Calculated properties

At the LDA level, GeSnO4 in Cmmm shows a density of 6.703 g/cm³, a mean distance to the nearest neighbour of 1.913 Å, a lattice constant a of 6.395 Å, a lattice constant b of 6.503 Å, a lattice constant c of 3.042 Å and a mean distance from the Ge site to its 6 nearest neighbours of 1.909 Å.